{"formula": "trigonal Co3PtPd2", "sg": "P3m1", "case": "Zn_Pd (site 1 of 2), 25% Zn", "xc": "LDA (VWN)", "density of states within about 0.4 eV of the Fermi level [states/eV per atom]": 1.100, "spin polarisation near the Fermi level [%]": -57.41, "net spin moment of the cell [μB]": 11.53, "largest spin moment on one atom [μB]": 1.922}
{"formula": "ScRhAu2", "sg": "I-4m2", "xc": "vdW-DF3-opt2", "density of states within about 0.4 eV of the Fermi level [states/eV per atom]": 0.477}
{"formula": "rhombohedral Hf3Zr2CN4", "sg": "R3m", "case": "neutral V_N (site 2 of 4), 30-atom cell, from the pure elements", "xc": "SOGGA", "remark": "doubtful: it includes the strain energy of another functional's geometry", "formation energy [eV]": 3.36}
{"formula": "WPt2", "case": "slab model of the (010) surface, about 8 Å thick", "xc": "MS0", "work function [eV]": 5.21}
{"formula": "tetragonal AgNi5Te8", "sg": "I-4m2", "case": "neutral Ag_Te (next to 4 Ni), 28-atom cell, from the pure elements", "xc": "DFT-r2SCAN", "formation energy [eV]": 1.52}
{"formula": "MgNi4Zn", "sg": "F-43m", "case": "neutral B interstitial, 24-atom cell, from the pure elements", "xc": "DFT (LDA)", "remark": "doubtful: it includes the strain energy of another functional's geometry", "formation energy [eV]": 0.59}
{"formula": "tetragonal WPt6Zn", "sg": "P4/mmm", "case": "neutral V_Pt (next to 8 Pt, 2 W and 2 Zn), 32-atom cell", "xc": "DFT-r2SCAN", "density of states within about 0.4 eV of the Fermi level [states/eV per atom]": 0.512}
{"formula": "monoclinic MgCdZn2Te4", "sg": "Pm", "case": "As_Te (next to 1 Cd, 2 Mg and 1 Zn), 6.25% As", "xc": "DSH", "remark": "doubtful", "net spin moment of the cell [μB]": 1}
{"formula": "orthorhombic Ti2RuNiGe2", "sg": "Pmn21", "xc": "DFT-HSE06", "computed band gap [eV]": 0.00}
{"formula": "tetragonal LaNiAgSi2", "sg": "P4/nmm", "case": "neutral V_Ag, 30-atom cell, from the pure elements", "xc": "r²SCAN+rVV10", "formation energy [eV]": 1.57}
{"formula": "MgHfNiZn", "sg": "F-43m", "case": "(110) surface, 4.4 Å film", "xc": "r²SCAN+rVV10", "surface energy [J/m²]": 1.65}
{"formula": "orthorhombic Cd2HgO3(010) surface", "sg": "Imm2", "case": "16.2 Å film", "xc": "DFT-HSE06", "computed band gap [eV]": 0.78}
{"formula": "cubic VMo3(110) surface", "sg": "Fm-3m", "case": "6.5 Å film", "xc": "HISS", "computed band gap [eV]": 0.00}
{"formula": "monoclinic Sr3Cd2P4", "sg": "C2/m", "xc": "DFT-PBEsol", "formation energy [eV per atom]": -0.83}
{"formula": "rhombohedral In6AlP5Sb2", "sg": "R3m", "case": "neutral V_Sb (next to 1 Al and 3 In), 42-atom cell, from the pure elements", "xc": "r²SCAN+D3(BJ)", "remark": "doubtful", "formation energy [eV]": 1.72}
{"formula": "Ga2Al4N3P3", "sg": "P3m1", "case": "neutral N vacancy (site 1 of 3), 48-atom cell, from the pure elements", "xc": "PBEsol+D3(BJ)", "remark": "doubtful: it includes the strain energy of another functional's geometry", "formation energy [eV]": 4.00}
{"formula": "monoclinic YAgW2O8", "sg": "C2/m", "case": "neutral V_W (4-fold site), 24-atom cell", "xc": "optPBE-vdW", "net spin moment of the cell [μB]": 2, "largest spin moment on one atom [μB]": 0.952}
{"formula": "orthorhombic Ag3In", "sg": "Pmmn", "xc": "DFT-r2SCAN", "density of states within about 0.4 eV of the Fermi level [states/eV per atom]": 0.284}
{"formula": "rhombohedral Au7In6Sn2", "sg": "R3", "xc": "DFT-HSE06", "density of states within about 0.4 eV of the Fermi level [states/eV per atom]": 0.325}
{"formula": "monoclinic V3SnO8", "sg": "P2", "case": "neutral Vac_V (site 2 of 3), 24-atom cell, from the pure elements", "xc": "DFT-r2SCAN", "remark": "doubtful", "formation energy [eV]": 6.18}
{"formula": "rhombohedral Mg2Co3CuO8", "sg": "R3m", "xc": "DFT-r2SCAN", "largest spin moment on one atom [μB]": 0.570}
{"formula": "orthorhombic CsRb2MgBr5", "sg": "Immm", "case": "neutral V_Br (next to 2 Mg), 36-atom cell, from the pure elements", "xc": "DFT-PBEsol", "formation energy [eV]": 3.82}
{"formula": "monoclinic Ag2MnCr2S6(010) surface", "sg": "C2/m", "case": "10.2 Å film", "xc": "WC", "largest spin moment on one atom [μB]": 3.266}
{"formula": "orthorhombic Ca2GaSi(010) surface", "sg": "Amm2", "case": "13.2 Å film", "xc": "DFT-r2SCAN", "density of states within about 0.2 eV of the Fermi level [states/eV per atom]": 0.404}